Simulation summary

Within r2SCAN, the (11-20) surface plane of MnFeNi (P3m1) (slab thickness = 4.9 Å) (remark: doubtful: it includes the strain energy of another functional's geometry) is found to have a surface energy of 3.1 J/m2.
Within PET-OMat-S (machine-learned potential), PdNiSi₂ (Pmmn) is found to have a volume of 13 Å³/atom.
In₂NSb (R3m) was studied in PBEsol, where its lattice constant a equals 3.873 Å, its lattice constant c equals 21.60 Å, its density equals 6.487 g/cm³, its mean distance to the nearest neighbour equals 2.338 Å and its shortest distance between two atoms equals 2.146 Å.
Within LDA, the (100) surface of CsNa3O2 (C2/m) (20.1 Å film) is found to have an ionization energy of 2.7 eV.
Within PBE0@PBE, the (010) surface plane of ordered Ga₀.₅Al₀.₅BN₂ (Cm) (slab thickness = 7.1 Å) is found to have a calculated band gap of 4.1 eV.
TiCo₃Al₂ (Pmma) was studied in MACE-MPA-0 (machine-learned potential), where its volume equals 12 Å³/atom.
The (100) surface plane of Mo₂CoS₄ (C2/m) (slab thickness = 16.6 Å) was studied in PBE, where its work function equals 3.8 eV.
Within HSE06, HgMnO₃ (Pm-3m) is found to have a largest spin moment on one atom of 2.577 μB.